Calculated properties

Compound & Space group & Theory & Result & measured \\
\hline
Ba₃CdOs₂O₉ & P-3m1 & TASK & calculated excess of the least direct gap over the band gap in TASK 0.07 eV & - \\
SrYb₃O₄ & Pm-3m & PBEsol & energy to lift an f electron into the empty bands, in the Hubbard-I limit 0.8 eV & - \\
GeSi₂O₆ & I-42d & HSE06 & calculated least direct gap 7.07 eV & - \\
Al₂PbAs₂S & R3m & r2SCAN & magnetic moment 0.00 μB/atom & - \\
BiBO₃ & R-3c & r2SCAN & calculated least direct gap 3.76 eV & - \\
chlorargyrite (AgCl) & - & HSE06 & calculated band gap 2.40 eV & band gap 3.2 eV (298 K) \\
Ca₂Y₂Sn₂O & I4/mmm & r²SCAN+rVV10 & volume 24.5 Å³/atom & - \\
RbMn₂Sb₂ & I4/mmm & r2SCAN & volume 28.6 Å³/atom & - \\